DFT results

## monoclinic ZrO2 (P21/c), vacancy of O next to a vacancy of O, charge -1, spin 1/2, on the O site with 4 Zr at a mean 2.21 Å and the O site with 4 Zr at a mean 2.21 Å, about Ci symmetry, nucleus: Zr with 5 O at 2.06 to 2.26 Å, with the most spin, mean of 2 alike
r2SCAN on HSE06 geometries results
remark: hardly checked against measurements for such a metal; the orbital term is left out, and may be large; the isotropic part lacks core polarization; in a test radical the isotropic part was over 25% off the all-electron value
Zr-91 spin-dipolar hyperfine constant A_dip (A∥ = A_iso + 2A_dip): 7.30 MHz

## uncovered (0001) face of cobalt, surface Co atom (bonded to 9 Co, and to Cl and Mo of the adsorbate; 0.2 Å above the adsorbate-free surface's top heavy atom) beside reacted MoOCl4 (split into Cl2MoO (on Co) and 2 × Cl (on Co)), adsorbed at a surface density of 1.19 × 10¹⁴ per cm²
PBEsol ΔSCF on r2SCAN+rVV10 geometries results
remark: its lab check passed, but had no case like this; its calibration, in a metal, may not carry over; other products may be lower; about the mean of a spin-split line
Co 2p3/2 core-electron binding energy (CEBE) from EF on a scale anchored to one measured line: 778.21 eV

## amorphous phase of In-Ga-Zn-O with 1:2:1 cation stoichiometry, O atom (bonded to 2 Ga and 1 Zn; to 1 In and 2 Ga without the defect; 2.58 Å from the defect) at an O vacancy (charge +2; the missing O was bonded to 2 Ga and 1 Zn; nearest metals Zn at 2.2 Å, Ga at 2.3 Å, Ga at 2.6 Å, Zn at 3.3 Å and Zn at 3.5 Å)
LAK on r2SCAN geometries results
remark: such values missed their lab check; a learned potential made the glass
nuclear quadrupole coupling constant C_Q of ¹⁷O: 4.19 MHz

## aqueous conversion of [TiO(C2H3O2)2(H2O)2] (distorted pentagonal bipyramidal, singlet, ligand bound by 4 carboxyl O) to [Ti(C2H3O2)(C2H4O2)(OH)3] (octahedral, singlet, ligand bound by 3 carboxyl O, protonated at carboxyl O), balanced by liquid water; ligand, in any protonation state: acetate
ωB97M-V/SMD//B3LYP-D4 with no outer waters results
remark: not checked against measurements
change in standard Gibbs free energy at 25 °C: 10.2 kJ mol⁻¹

## electron-impact cracking of GeCl2Br2 gas to GeCl2Br⁺ + Br + 2e⁻
ωB97M-V//ωB97X-D3(BJ) results
remark: not checked against measurements
thermodynamic threshold energy at 0 K: 11.41 eV

## cubic Li2PdSb (No. 216), r²SCAN geometry
LAK results
Fermi velocity averaged over the Fermi surface: 8.85 ×10⁵ m/s

## wurtzite AlN co-doped with Li (12.5% of cation sites) and Si (25% of cation sites), cell and ions relaxed to zero stress, single Al30Si12Li6N48 SQS cell
r²SCAN results
remark: the same calculation in r2SCAN+rVV10 missed its lab check
electromechanical coupling factor kt²: 6.2 %

## clean (110) facet of W, bis(ethylcyclopentadienyl)ruthenium adsorbed on a full inhibitor layer of pyridine (bound by pyridine → C5H4N* + ½ H2; 4.7 per nm²), less one molecule per cell,, surface cell area 1.48 nm²
optB88-vdW//r2SCAN+rVV10 results
remark: not checked against measurements
molecular adsorption energy (negative if bound): -1.17 eV

## splitting of surface-bound HCOOH into surface-bound CHOH and O on the ruthenium (0001) surface already carrying 1.9 ethylcyclopentadienyl ligands per square nanometer, supercell area of 1.59 nm²
optB88-vdW//rev-vdW-DF2 results
remark: the same calculation in rev-vdW-DF2 missed its lab check on clean surfaces' barriers; any barrier to entering the layer is left out
TS energy vs. gas-phase reactant: -0.07 eV

## gas-phase negative ion formation via e⁻ + GeClBr → GeBr + Cl⁻
B2GP-PLYP-D3(BJ)//ωB97X-D3(BJ) results
remark: not checked against measurements
thermodynamic threshold energy at 0 K: 0.48 eV

## amorphous InGaZnO4 (cooled at 270 K/ps), O atom (bonded to 2 In and 1 Zn; 3.50 Å from the defect) at an O vacancy (charge +2; the missing O was bonded to 1 In, 2 Ga and 1 Zn; nearest metals Ga at 2.1 Å, In at 2.2 Å, Ga at 2.3 Å, Zn at 2.4 Å and Ga at 3.6 Å)
HSE06 on r2SCAN geometries results
remark: such values missed their lab check; a learned potential made the glass
nuclear quadrupole coupling constant C_Q of ¹⁷O: 5.70 MHz

## zincblende GaAs (No. 216), As-site C next to the H interstitial, charge 0, C3v symmetry, local vibrational mode: the highest of 4, mainly a stretch of C-H
HSE06 at r2SCAN's lattice results
ω_harm (64-site cell, 1 k-point): 2915 1/cm

## cubic Cu (No. 225), Se on Cu's site at the intrinsic stacking fault on (111)
r²SCAN results
remark: this method missed its lab check
change in fault energy per 1% of sites, estimated for a dilute random solid solution: -12.2 mJ/m²

## the reaction Ti(C2H4)Br3* → TiBr3* + C2H4* on Al-terminated γ-TiAl(110)
harmonic transition-state theory on r2SCAN+rVV10//rev-vdW-DF2 results
remark: the same calculation in rev-vdW-DF2 missed its lab check on barriers; the energy of spin polarization is rev-vdW-DF2's; the slab's lower magnetic state isn't used
log10 of the reverse rate constant in s⁻¹ at 300 °C, per site at unit coverages: 11.0

## amorphous SiO2 with 4.1 OH per nm², reaction O-H* + MoCl5 → O-MoCl4* + HCl at a full inhibitor layer of 1,3-dimethylimidazol-2-ylidene (bound by IMe + H* → C5H9N2*; 0.7 per nm²), 1.45 nm² cell
optB88-vdW//r2SCAN+rVV10 results
remark: not checked against measurements; one patch of a glass that a learned potential made; the slab has a lower form
transition-state energy relative to the separated reactants: -0.34 eV
activation barrier from the adsorbed state: 1.80 eV
change in transition-state energy on inhibition, inhibited minus uninhibited, most favourable site on each surface: 0.28 eV
final-state energy with products adsorbed, relative to reactants at infinite separation: -0.55 eV
ΔE_rxn (separated reactants → separated products): -0.56 eV

## unsupported (111) nanosheet comprising 2 cationic layers of orthorhombic Pca21-HfO2, polar axis along c, 4 H2O adsorbed on each surface per 45 Å² cell
PBEsol on r2SCAN+rVV10 geometries results
remark: the same calculation in r2SCAN+rVV10 missed its lab check; includes the effect of the field from its faces' net charge
integral adsorption energy per H2O, starting from the uncovered film (negative for exothermic uptake): -1.154 eV

## initially clean NiAl(110) after adsorption of 13.0 S atoms per nm², reaction H2S(g) → S(surface) + H2(g), 0.92 nm² supercell
r2SCAN+rVV10 results
remark: this method missed its lab check; a rebuilt layer, which a real surface needn't reach
ΔEr averaged over coverage from 0 to this value: -1.16 eV

## orthorhombic La2Zn5Pb (No. 63), crystal structure from r2SCAN, cell edges a, c, b in order of increasing length
HSE06 results
Fermi velocity averaged over the Fermi surface: 4.89 ×10⁵ m/s

## α-Al2O3 (R-3c), Hg on Al's site, in its lowest form at each charge
HSE06 results
remark: not checked against measurements
defect relaxation volume for q = 0: 12.7 Å3

## fluorinated silicate glass (SiOF) containing 7 at.% F (Si36F8O68 cell), reaction Si-O + H2 → Si-H + H-O of one molecule with one Si-O bond, single bond of length 1.62 Å chosen for a low saddle-point energy, nearest neighbours 1 F and 3 O for the attacked Si and 2 Si for the leaving O, angle at the latter 135°
rev-vdW-DF2 on r2SCAN+rVV10 geometries results
remark: the same calculation in r2SCAN+rVV10 missed its lab check on reaction energies; the glass is a bond-switching model
overall reaction energy from the free gas molecule and guest-free glass to the product (negative if downhill): 0.75 eV

## S substituting for Al at the metastable form of the coincidence interface of RuAl(110) with O-terminated α-quartz SiO2(0001), one impurity atom per 1.26 nm², near-coincidence match of 10:6 surface cells, in-plane rotation 0°, misfit accommodated by straining SiO2 1.1% and -1%
r²SCAN results
remark: not checked against measurements; an idealized interface, with no sites tried inside the SiO2; the partner has distorted; the clean interface may be only metastable; may not be fully relaxed; the host has moments that may be an artifact; the interface was relaxed in a higher electronic state; the conductor would break within itself first; the fracture surfaces are metastable; the bare oxygen-rich face may have a lower form
free surface segregation energy, bulk RuAl substitutional site → RuAl fracture surface (negative when surface-bound): -2.67 eV

## gas-phase reaction SiHMe(OEt)2 + NH3 → SiMe(NH2)(OEt)2 + H2
PBE0-D3(BJ) results
enthalpy change of the reaction at 298 K: -57.1 kJ mol⁻¹
ΔS_rxn at 298 K and 1 bar: -31 J/(mol K)

## Ta(NtBu)(NEt2)3 adsorbed on fluorinated wurtzite ZnO(10-10), with 11.9 F per nm², 0.50 intact molecules per nm²
r2SCAN+rVV10 results
remark: not checked against measurements; the surface is metastable, as it has a lower form; a bond of the surface opens
electronic adsorption energy ΔE_ads, exothermic negative: -2.56 eV

## hexagonal TaN (No. 187), WC-type crystal, [10-10] compressive loading, cell otherwise free to relax
r²SCAN results
Ta-N bond length (most elongated or least shortened bond) under a compressive strain of 10%: 2.232 Å
Ta-N bond length (most elongated or least shortened bond) under a compressive strain of 12%: 2.237 Å
Ta-N bond length (most elongated or least shortened bond) under a compressive strain of 14%: 2.243 Å
Ta-N bond length (most elongated or least shortened bond) under a compressive strain of 16%: 2.252 Å
Ta-N bond length (most elongated or least shortened bond) under a compressive strain of 16.6%: 2.255 Å
Ta-N bond length (most elongated or least shortened bond) under a compressive strain of 18%: 2.265 Å